When the band of the umbrella of CH3 bonded to N (2 modes per cell) at the reacting site after the step O-Hf(C5H5)(NMe2)2* → O-HfH(C5H5)(NMe2)* + MeN=CH2 (earlier: HfCp(NMe2)3 binds at O-H and loses NMe2 as HNMe2) on α-cristobalite SiO2(101) with 4.9 single silanols per nm² (1.6 nm² cell) is calculated with rev-vdW-DF2 (remark: not checked against measurements; the product may have lower forms), the infrared band strength per cell for out-of-plane polarisation is 0.7 km/mol.

We ran r²SCAN+rVV10 on the band of the O-H stretch of hydrogen-bonded OH2 bonded to Al (the 4th highest in wavenumber of 6 such; one mode per cell) on AlN(0001) with H<sub>2</sub>O on one quarter of the topmost Al atoms and OH on all the others (1.0 nm² cell) (remark: not checked against measurements; the slab has an unscreened polarization field; noisy force constants) and found that its infrared band strength per cell for out-of-plane polarisation is 3.0 km/mol.